Computed values

According to r2SCAN+rVV10, a vacuum-separated HfO₂ (001) slab containing 3 cation layers and constructed from the monoclinic structure (space group P21/c) (before adsorption) (remark: not checked against measurements; it may have no barrier to the lower form; only metastable) has a mean bond length of O bound to 2 cations (at the face with the lower vacuum level) of 1.98 Å, a mean Bader charge of O bound to 2 cations (at the face with the lower vacuum level) of -1.23 e, a mean bond length of O bound to 3 cations (at the face with the lower vacuum level) of 2.13 Å, a mean Bader charge of O bound to 3 cations (at the face with the lower vacuum level) of -1.34 e, a mean bond length of O bound to 4 cations (at the face with the lower vacuum level) of 2.22 Å and a mean Bader charge of O bound to 4 cations (at the face with the lower vacuum level) of -1.36 e.